{"compound": "LaPtSbO₆", "space_group": "P312, trigonal", "method": "HISS", "calculated band gap [eV]": 5.26}
{"compound": "Sb4AlP4As", "space_group": "I-4m2", "method": "r2SCAN+rVV10", "formation energy per atom [eV atom⁻¹]": 0.23}
{"compound": "MgAu₂Al", "space_group": "P4/mmm, tetragonal", "method": "DFT (LDA)", "wavenumber of the lowest-lying optical phonon at the Brillouin zone centre (negative if imaginary) [1/cm]": 42.50}
{"compound": "CrNi₅", "space_group": "P-62m, hexagonal", "method": "DFT-PBEsol", "total magnetic moment per atom [Bohr magnetons per atom]": 0.13}
{"compound": "Ba₃Zn₃AsP₂H₃", "space_group": "R3, rhombohedral", "method": "r2SCAN+D3(BJ)", "m_e* [m_e]": 0.21}
{"compound": "GaAlAsBi", "space_group": "P3m1", "method": "TASK", "m_e* [m_e]": 0.03}
{"compound": "Rb₂LiAlH₆", "space_group": "P-3m1, trigonal", "method": "DFT-r2SCAN", "directional harmonic mean hole mass ⟨1/m_h*⟩⁻¹ [m_e]": 1.038}
{"compound": "Mo₂SiGe₃", "space_group": "Amm2, orthorhombic", "method": "DFT-PBEsol", "polycrystalline longitudinal elastic wave velocity v_l [km s⁻¹]": 6.894, "aggregate shear-wave velocity V_S [km s⁻¹]": 4.327, "θ_D^el [K]": 582.5}
{"compound": "TaZr₂Mn", "space_group": "Immm, orthorhombic", "method": "MACE-MPA-0 (machine-learned potential)", "volume per atom [Å3/atom]": 18.1}
{"compound": "Ag₃O", "space_group": "P-31m, trigonal", "method": "LDA (VWN)", "density of states within about 0.2 eV of the Fermi energy [states/eV per atom]": 0.185}
{"compound": "CdZnSeTe", "space_group": "I212121", "system": "at 6 GPa", "method": "DFT-PBEsol", "volume per atom [Å3/atom]": 25.4}
{"compound": "BeMg₃Se₄", "space_group": "I-42m, tetragonal", "method": "PBEsol+D3(BJ)", "m_e* [m_e]": 0.19}
{"compound": "MoNi3", "space_group": "Pmmm", "method": "DFT (LDA)", "density of states within about 0.2 eV of the Fermi energy [states/eV per atom]": 1.060, "average Fermi velocity [10⁵ m/s]": 2.872}
{"compound": "YZrCu2", "space_group": "Amm2", "method": "DFT-r2SCAN", "density of states within about 0.2 eV of the Fermi energy [states/eV per atom]": 1.041, "average Fermi velocity [10⁵ m/s]": 2.072, "polarization-averaged intraband plasma energy [eV]": 2.616, "ρ × λ (directional average) [10⁻¹⁶ Ω m²]": 18.33}
{"compound": "RhAl₃", "space_group": "Pm-3n, cubic", "method": "DFT-r2SCAN", "cell length a [Å]": 4.869, "crystallographic density D_x [g/cm³]": 5.290, "average nearest-neighbour interatomic distance [Å]": 2.506}
{"compound": "ZrTi₂GeO₈", "space_group": "I-4, tetragonal", "system": "lattice parameters set to Hf₂ZrGeO₈ values", "method": "PBEsol0", "wavenumber of the lowest-lying optical phonon at the Brillouin zone centre (negative if imaginary) [1/cm]": 89.96}